With GGA-PBEsol, we obtain for SiGe(001) surface [P4122] (6.9 Å film, hydrogen-capped) an ionization potential (IP) of 5.33 eV.
Calculations on GaIn3Te4(11-20) surface [R-3m] (4.3 Å film) with r²SCAN yield an ionization potential (IP) of 5.42 eV.
Calculations on PtLaAs(110) surface [I41md] (7.4 Å film) with r²SCAN+SOC yield an ionization potential (IP) of 3.58 eV.
With r²SCAN, we obtain for GaCuOS(001) surface [P21/c] (8.8 Å film) an ionization potential (IP) of 5.31 eV.
With HISS, we obtain for SnMnTl2Te4(100) surface [I-42m] (8.4 Å film) (remark: not the ground state) an ionization potential (IP) of 6.06 eV.
Calculations on a (100)-oriented film of VNa2KSe4 (about 11 Å thick (on the ordered crystal's own axes), with S for the outermost Se) with MS1 yield an ionization potential (IP) of 5.75 eV.
With r²SCAN+SOC, we obtain for Al2In3P5(010) surface [C2/m] (3.7 Å film) an ionization potential (IP) of 4.95 eV.
With r²SCAN, we obtain for CuAuY2Si2(11-20) surface [P-6m2] (4.2 Å film) an ionization potential (IP) of 4.10 eV.
Calculations on the (100) surface of wurtzite-derived Mg2SbN3 [Cmc21] (10.3 Å film) with HSE yield an ionization potential (IP) of 5.59 eV.
Calculations on the (010) surface of BaSnS3 [Pnma] (5.9 Å film) with HSE yield an ionization potential (IP) of 6.24 eV.
Calculations on a neutral Se vacancy (next to 2 Ti and 1 Zr) in a sheet of ZrTi3Se8 (36-atom cell) with HSE (remark: doubtful) yield an ionization potential (IP) of 5.27 eV.
With HISS, we obtain for B5As3Sb2(100) surface [C2] (7.8 Å film) an ionization potential (IP) of 5.76 eV.
With LDA, we obtain for KHI2(100) surface [I4/mcm] (11.8 Å film) an ionization potential (IP) of 6.30 eV.
With r²SCAN, we obtain for the (010) surface of BeCdSe2 [Pna21] (11.9 Å film) an ionization potential (IP) of 6.19 eV.
Calculations on the (11-20) surface of Sr2ScBiO6 [R-3] (8.7 Å film) with vdW-DF yield an ionization potential (IP) of 5.80 eV.
Calculations on SrNa2O2(11-20) surface [P-3m1] (9.4 Å film) with TM yield an ionization potential (IP) of 3.61 eV.
With r²SCAN, we obtain for K3F2Br(100) surface [Immm] (12.8 Å film) an ionization potential (IP) of 5.29 eV.
Calculations on Li2KAsBr6(10-10) surface [R-3] (7.7 Å film) with GGA-PBEsol yield an ionization potential (IP) of 6.38 eV.
Calculations on a (11-20)-oriented film of Ga2In2P3As (about 10 Å thick (on the ordered crystal's own axes), with N for the outermost As) with GGA-PBEsol yield an ionization potential (IP) of 5.16 eV.
With r²SCAN, we obtain for RhCs2F4Cl2(100) surface [I4/mmm] (13.8 Å film) an ionization potential (IP) of 6.63 eV.
Calculations on the (010) surface of SrSn5Te6 [C2/m] (20.2 Å film) with HSE yield an ionization potential (IP) of 4.96 eV.
Calculations on a 2D form of PbGe2Br6 with GGA-PBEsol yield an ionization potential (IP) of 6.50 eV.
With r²SCAN, we obtain for TlMgO6I(11-20) surface [P312] (7.8 Å film) an ionization potential (IP) of 7.59 eV.
With r²SCAN, we obtain for Cd2BeSeTe2(100) surface [I-4m2] (4.2 Å film) an ionization potential (IP) of 5.40 eV.
With HSE06+D3, we obtain for a 2D form of PbMgBr4 [P2/m] (2 layers) an ionization potential (IP) of 7.22 eV.
Calculations on a 2D form of PtSn2S4Se2 with HSE12 (remark: doubtful) yield an ionization potential (IP) of 6.78 eV.
With sX-LDA, we obtain for PbMgSe2(11-20) surface [R3m] (6.0 Å film) an ionization potential (IP) of 5.50 eV.
With HSE, we obtain for strontium hexafluorogermanate(11-20) surface [R-3m] (7.1 Å film) an ionization potential (IP) of 11.17 eV.
With HISS, we obtain for the (100) surface of BeAg2SnS4 [I-4] (8.4 Å film) an ionization potential (IP) of 6.10 eV.
Calculations on Y2Be2SiO7(100) surface [P-421m] (3.6 Å film) with r²SCAN yield an ionization potential (IP) of 6.26 eV.
With HSE, we obtain for AlGaSe3(11-20) surface [R3c] (12.9 Å film) (remark: doubtful: the cells may differ in a second way, such as a distortion that only some of them made, so their differences needn't come from the stated change) an ionization potential (IP) of 6.66 eV.
Calculations on germania(010) surface [Cc] (13.4 Å film) with HSE (remark: doubtful: the cells may differ in a second way, such as a distortion that only some of them made, so their differences needn't come from the stated change) yield an ionization potential (IP) of 8.64 eV.